{"compound": "cubic HfRuIrTl", "space_group": "F-43m, No. 216", "method": "HSE06", "calculated electronic band gap [eV]": 0.00}
{"compound": "CaSnTi2O6", "space_group": "Amm2", "method": "WC", "hole effective mass (harmonic mean over directions) [m_0]": 0.978}
{"compound": "tetragonal SrCo₂As₂", "space_group": "I4/mmm, No. 139", "method": "BEEF-vdW", "total magnetic moment per atom [μB per atom]": 0.24}
{"compound": "trigonal LiTlZrF₆", "space_group": "P312, No. 149", "system": "ε_biax = +1.5% in the (0001) plane", "method": "r2SCAN", "lattice constant a [Å]": 5.496, "lattice constant c [Å]": 5.948, "density [g/cm³]": 4.446, "average nearest-neighbor distance ⟨dNN⟩ [Å]": 2.113, "shortest F nearest-neighbour distance [Å]": 2.019, "longest F–neighbour distance in the first coordination sphere [Å]": 2.066}